| compound | space group | case | theory | remark | result |
|---|---|---|---|---|---|
| amorphous Ga-Zn oxide (Ga:Zn = 2:1) | - | Zn atom (bonded to 5 O at 1.93 to 2.15 Å), defect-free, quenched sample 2 | r²SCAN | such values missed their lab check; a learned potential made the glass | ⁶⁷Zn C_Q 26.1 MHz; η (EFG) 0.32 |
| Ni(CH2CHCH)Cp adsorbed on Al/Ni-terminated NiAl(110) | - | - | rev-vdW-DF2 | - | d_min(Ni_ads-Ni_surf) 2.39 angstrom; shortest Ni-Al distance (adsorbate Ni, surface Al) 2.63 angstrom; shortest C-Ni distance (adsorbate C, surface Ni) 1.99 angstrom; shortest C-Al distance (adsorbate C, surface Al) 2.24 angstrom; longest nickel-carbon bond length in the adsorbate 2.16 angstrom; length of the longest C-C bond within the adsorbed species 1.46 angstrom |
| SOCl₂ on Si(100)-(2×1) with each dimer atom capped by a single H | - | molecular adsorption, coverage 0.85 nm⁻² | rev-vdW-DF2//r2SCAN+rVV10 | not checked against measurements; at best metastable, as a reacted form is lower in r2SCAN+rVV10 | E_ads (negative for stable adsorption) -0.32 eV |
| YIr4B4 | P42/n | r2SCAN structure | r2SCAN + spin-orbit coupling + Boltzmann transport with a constant mean free path | the same calculation in r2SCAN missed its lab check; so anisotropic that a polycrystal's value can lie far from the mean | Hall carrier density at 295 K from the absolute value of the average Hall coefficient 0.948 ×10²² cm⁻³; μ_H(295 K) per nm of mean free path 2.01 cm² V⁻¹ s⁻¹ |
| Cl substituting for Ni at the metastable form of the coincidence interface of Si-terminated NiSi2(111) with O-terminated α-quartz SiO2(0001) | - | solute replacing Ni, d = 0.7 Å from the interface plane, solute density 1/0.88 nm⁻², coincidence cell 7:4, twist 19.1°, ε(SiO₂) = 2.4%, 2.4% | r²SCAN | not checked against measurements; an idealized interface, with no sites tried inside the SiO2; the partner has distorted; the clean interface may be only metastable; a lower, rearranged form isn't counted; the solute relaxes over 1 Å off that site | energy change on moving the solute from a substitutional site in bulk NiSi₂ to the segregation site -4.63 eV |
| Sb-substituted 4H-SiC (P63mc, dopant concentration 7.6×10²⁰ cm⁻³, 1.56% of C positions) | - | periodically repeated neutral dopants, h site coordinated by 4 Si, r2SCAN lattice constants of the pristine host, site symmetry 3m, no SOC | HSE06 on r2SCAN geometries | not checked against measurements; another form is close in energy, and other methods may prefer it; the valence band edge is ill-defined | computed mean energy of the Sb p level in the gap (above the valence band edge) 0.25 eV; computed bottom of the Sb p level in the gap (above the valence band edge) 0.21 eV; computed top of the Sb p level in the gap (above the valence band edge) 0.31 eV; occupation of the in-gap Sb p state 100 %; share on Sb of the Sb p level in the gap 27 % |
| Ga₂O₃ in the amorphous phase | - | interstitial H (charge 0; with one electron trapped on metals) | HSE06 on r2SCAN geometries | not checked against measurements; a learned potential made the glass; such forms are almost never the stable ones; some sites may ionize in a larger cell | site-averaged root-mean-square width of the overall ESR hyperfine envelope from In, Ga and H nuclei (4 sites) 114.5 mT; rms width of the whole ESR spectrum from In, Ga and H hyperfine splittings (smallest of 4 sites) 101.0 mT; largest overall EPR linewidth (standard deviation) from In, Ga and H hyperfine interactions across 4 sites 132.9 mT; SD (1σ) of the rms width of the whole EPR hyperfine pattern (In, Ga and H nuclei, 4 sites) 13.8 mT |
| gaseous SiClBr2⁻ | - | singlet, anion of: dibromochlorosilyl radical | ωB97X-D3(BJ) | - | net atomic charge of silicon in the Hirshfeld scheme -0.04 e; net atomic charge of chlorine in the Hirshfeld scheme -0.30 e; charge on each bromine atom by Hirshfeld partitioning -0.33 e |
| rhombohedral Lu-Pt compound Lu₃Pt₄ | R3̄ | r2SCAN-relaxed structure | HSE06 | - | Sharvin conductance per unit area through the (0001) plane 0.315 ×10¹⁵ S/m²; Sharvin conductance per unit area through the (101̄0) plane 0.303 ×10¹⁵ S/m²; Sharvin conductance per unit area through the (112̄0) plane 0.304 ×10¹⁵ S/m²; Sharvin conductance per unit area through the (101̄1) plane 0.315 ×10¹⁵ S/m² |
| Si₀.₅Ge₀.₅(100) (2×1) reconstruction with one H on each atom of the dimers | - | etch step (*Ge)2(*SiH)GeH + HCl(g) → (*Ge)2(*SiH)GeCl + H2(g) (HCl replacing H), surface area of 1.22 nm² per cell | transition-state theory on ωB97M-V//r2SCAN+rVV10 with a CCSD(T) cluster correction | r2SCAN+rVV10 missed its lab check on barriers; one random arrangement of the alloy | log10 of the reaction rate per free site (s⁻¹) from the gas at 1 Torr and 25 °C -17.3; log10 of the reaction rate per free site (s⁻¹) from the gas at 1 Torr and 250 °C -8.3; log10 of the reaction rate per free site (s⁻¹) from the gas at 1 Torr and 600 °C -3.4; log10 of the surface reaction rate constant in s⁻¹ at 25 °C, from the adsorbed state -11.3; log10 of the surface reaction rate constant in s⁻¹ at 250 °C, from the adsorbed state -1.1 |
| O vacancy near the interface of SiO₂ on the polar faces of Al₀.₂₅Ga₀.₇₅N | - | 1.0 Å into the amorphous SiO2 from interface 1, the metal face, (0001), of Al0.25Ga0.75N against SiO2, total charge 0, reaction: the O vacancy + H2 → 2 H on its cations | r²SCAN | one path at one site in one model; not checked against measurements | transition-state energy relative to the isolated neutral site and gas-phase H₂ 0.97 eV; energy of the reaction-path end point relative to the neutral site and H₂ at infinite separation -0.36 eV |
| cubic Y2O3 | Ia-3 | N on O's site, charge -1, atom: Y with 1 N at 2.23 Å and 5 O at 2.26 to 2.38 Å, 2.2 Å from the defect | PBEsol ΔSCF on r2SCAN geometries | such values missed their lab check, which had only other elements | Y 3d binding energy shift with respect to the corresponding site in the pristine bulk -0.86 eV; ΔE_B(Y 3d) relative to the perfect-crystal Y site average -0.88 eV |
| amorphous In-Ga-Zn-O (In:Ga:Zn = 3:1:1) | - | O atom (bonded to 2 In, 1 Ga and 1 Zn; 3.51 Å from the defect) at interstitial H (charge -1; as a hydroxyl; nearest metals Ga at 2.4 Å, Zn at 2.7 Å, Ga at 2.8 Å, Zn at 2.8 Å and Zn at 3.0 Å) | r²SCAN | such values missed their lab check; a learned potential made the glass; it may ionize in a larger cell; metals trap two of the electrons, and in HSE06 such forms are almost never as stable as charge +1; includes a lasting rearrangement of the glass | NQCC C_Q for ¹⁷O 1.20 MHz; η (EFG) 0.13 |
| reaction Ru(EtCp)(dmpd)* → Ru(cyclo[C(CHCH3)CHCHCHCH])(dmpd)* + H* on Ru(0001) precovered with 1.3 dmpd per nm² | - | 1.59 nm² cell, dmpd: 2,4-dimethylpentadienyl | optB88-vdW//rev-vdW-DF2 | the same calculation in rev-vdW-DF2 missed its lab check on clean surfaces' barriers | reaction barrier measured from the adsorbed reactant 0.73 eV |
| wurtzite-type AlN with magnesium substituted on 16.7% and hafnium on 16.7% of the cation sites | - | (0001) film, -2% biaxial strain, one Al₃₂Mg₈Hf₈N₄₈ SQS | r2SCAN+rVV10 | not checked against measurements | unit-cell edge length a 3.171 angstrom; lattice constant c 5.130 angstrom |
| N at the coincidence interface of Cu(111) with Ti-terminated TiN(111) | - | one solute atom per 0.66 nm², matched at 4:3 surface cells, rotated by 30°, TiN strained by -2.4% and -2.4% | RPBE | the same calculation in r2SCAN missed its lab check; an idealized interface, with no sites tried inside the TiN; the conductor would break within itself first | ΔW_sep per solute atom (Rice-Wang), solute on the TiN fracture surface, negative for embrittlement -1.57 eV |
| protolytic equilibrium [Hf(H₃SiO₄)(OH)₃(H₂O)₂] ⇌ [Hf(H₃SiO₄)(OH)₄(H₂O)]⁻ + H⁺ in aqueous medium | - | ligand, in any protonation state: silicate | PBE0-D3(BJ)/SMD//B3LYP-D4 with 12 explicit outer waters | the same calculation in ωB97M-V/SMD missed its lab check; the method's mean absolute error on like measurements is 2.2 log units | pK_a at 25 °C 4.4 |
| film of HfO₂ on nitrided-SiO₂/Si(001) | - | O atom (bonded to 1 Si at 1.62 Å and 2 Hf at 2.11 to 2.31 Å; 0.2 Å into the amorphous SiO2 from the SiO2/HfO2 interface nearest the channel's lower face) in a stack | r2SCAN ΔSCF on HSE06 geometries | atoms' shifts narrowly missed their lab check; one small model of the interface; a final state kept from drawing electrons into an empty level | O 1s BE shift (vs. mean line inside the a-SiO₂ on top of the channel) -0.29 eV |
| amorphous Si3N4 with 4.3 NH2 and 4.3 NH per nm² | - | reaction N-H* + GeCl4 → N-GeCl3* + HCl, 1.16 nm² cell | r2SCAN+rVV10 | this method missed its lab check on barriers; includes a surface proton's move; its edge-sharing tetrahedra may be unusually reactive; one patch of a glass that a learned potential made; the slab has a lower form | reaction barrier from the adsorbed state 0.74 eV |
| indium gallium oxide (amorphous, 3 In per 1 Ga) | - | In atom (neighbours O at 2.00, 2.01, 2.13, 2.14 and 2.55 Å; nearest metal Ga at 3.24 Å; 3.0 Å from the defect) at an O vacancy (charge +2; the missing O was bonded to 4 In; nearest metals In at 2.3 Å, In at 2.3 Å, In at 2.5 Å, In at 3.0 Å and In at 3.2 Å) | r2SCAN ΔSCF | not checked against measurements; a learned potential made the glass; includes a lasting rearrangement of the glass; without the cell's charged background, about 0.2 eV higher per unit of positive charge | E_B(In 3d) − ⟨E_B(In 3d, defect-free film)⟩ 0.34 eV |
| gas-phase oxidative addition of NH₃ to Ru(dmbd)(CO)₂ to give RuH(dmbd)(NH₂)(CO)₂ | - | dmbd: 2,3-dimethylbutadiene | ωB97M-V//ωB97X-D3(BJ) (ωB97X-V for some structures) | this method missed its lab check on transition metals' reaction enthalpies; a species has a lower, rearranged form | molar reaction enthalpy Δ_rH at T = 298 K 35.1 kJ mol⁻¹; ΔG of reaction at 100 °C and 1 bar 90.1 kJ mol⁻¹; ΔG of reaction at 200 °C and 1 bar 104.7 kJ mol⁻¹; ΔG of reaction at 300 °C and 1 bar 119.1 kJ mol⁻¹; ΔG of reaction at 400 °C and 1 bar 133.2 kJ mol⁻¹ |
| methylated silica glass (SiCOH) with equal numbers of methyl groups and Si atoms (simulation cell Si₂₂C₂₂O₃₃H₆₆) | - | reaction Si-O + HF → Si-F + H-O of one molecule with one Si-O bond, for one representative 1.63 Å Si–O bond, attacked Si coordinated by 3 O and 1 C, leaving O by 2 Si, Si–O–Si angle 148° | r2SCAN+rVV10 | the glass is a bond-switching model | ΔE_ZPE (free gas + empty glass → pre-reactive complex) 0.08 eV; zero-point vibrational energy correction to the reaction energy (isolated molecule and bare glass as reactants) 0.10 eV |
| PtF₅* on Si-terminated PtSi(011) (setting with b < a < c) | - | - | r2SCAN+rVV10//rev-vdW-DF2 | the same calculation in rev-vdW-DF2 missed its lab check; some starts fell apart, so it may be short-lived | adsorption energy (negative values indicate binding) -7.06 eV; formation energy with Pt(s), HF(g) and H₂(g) as reference states 0.94 eV |
| (111)-oriented fcc Cu/fcc Rh bimetallic interface | - | listed from the bottom up, coherent, strained by up to 3.1%, close-packed rows parallel | r²SCAN | this method missed its lab check; an idealized interface; it has moments that may be an artifact | work of adhesion of Rh on Cu 3.68 J/m² |
| wurtzite Al₀.₆₇Sc₀.₃₃N containing 8.33 at.% lanthanum relative to total cations | - | stress-free, single Al₂₈Sc₁₆La₄N₄₈ special quasirandom structure, lowest-barrier path found without constraints for polarization reversal in 48 formula units | HSE06 on r2SCAN+rVV10 geometries | - | computed band gap E_g (at the transition state) 3.5 eV |
| low-density a-InGaZnO₄ model with ρ = 4.75 g·cm⁻³ | - | O atom (bonded to 2 In and 1 Zn; 3.97 Å from the defect) at an O vacancy (charge 0; the missing O was bonded to 1 In, 1 Ga and 2 Zn; nearest metals Zn at 2.1 Å, Ga at 2.2 Å, In at 2.3 Å, Zn at 2.4 Å and Zn at 3.0 Å) | r²SCAN | not checked against measurements; a learned potential made the glass; with the core hole its sign may differ | initial-state O 1s core-level binding energy shift relative to the O average in the defect-free film -0.10 eV; initial-state O 1s core-level binding energy shift relative to the same atom in the defect-free structure 0.00 eV |
| amorphous Al₂O₃ with 7.2×10¹⁴ OH/cm² | - | reaction O-[C2H6ClSi]* + MoO2Cl2 → O-MoO2Cl* + [C2H6ClSi]Cl at a full inhibitor layer of dichlorodimethylsilane (bound by SiMe2Cl2 + H* → SiC2H6Cl* + HCl; 3.6 per nm²), A = 1.11 nm² per cell | HSE06-D3(BJ)//r2SCAN+rVV10 | not checked against measurements; one patch of a glass that a learned potential made; the slab has a lower form | apparent activation energy relative to the separated reactants 1.46 eV; reaction barrier from the adsorbed state 2.00 eV; final-state energy with products adsorbed, relative to reactants at infinite separation 0.90 eV; ΔE_rxn (separated reactants → separated products) -0.12 eV |
| Co (0001) surface, no adsorbates | - | etch step CCl4(g) → CCl3 (on 2 Co) + Cl (on 3 Co), where the CCl3 is held only through its Cl, with no bond from its C to the surface (CCl4 breaking its C-Cl bond), surface area of 0.84 nm² per cell | r2SCAN+rVV10 | not checked against measurements; no saddle was found; the barrier from the intact adsorbed state is unknown | forward activation energy, relative to the initial state (IS) 0.00 eV |
| bare CoSi2(111), ending in a Si-Co-Si trilayer | - | surface Si atom (bonded to 3 Co and 2 Si, and to Cl of the adsorbate; level with the adsorbate-free surface's top heavy atom; one of 2 alike) beside intact adsorbed InCl3, coverage 0.91 per nm² | RPBE ΔSCF on r2SCAN+rVV10 geometries | its lab check passed, but had no case like this; at best metastable, as a reacted form is lower | Fermi-referenced Si 2p3/2 XPS binding energy calibrated to a single measured peak 99.75 eV; Si 2p3/2 relative binding energy (substrate line set to zero) 0.25 eV |
| hexagonal close-packed lead | - | - | r²SCAN | not checked against measurements; the lattice has imaginary phonons at 295 K in one or more functionals | spin-summed Fermi surface area 35.6 Å⁻²; v_F (Fermi-surface average) 13.7 ×10⁵ m/s; Fermi-level DOS per atom 0.525 states/(eV atom) |
| L12 NbZn₃ | Pm3̄m | - | PBEsol + Boltzmann transport with electron-phonon scattering | the same calculation in r2SCAN missed its lab check | phonon-limited electrical resistivity at 295 K 10.6 micro-ohm cm; electron mean free path λ at 295 K, from the ρλ product and the phonon-limited resistivity 13.8 nm |
| the gas-phase ion-pair formation e⁻ + AlH3(AsH3) → AlH2(AsH3)⁺ + H⁻ + e⁻ | - | - | r2SCAN-D4//ωB97X-D3(BJ) | not checked against measurements | minimum energy thermochemically required for the reaction at 0 K 8.85 eV |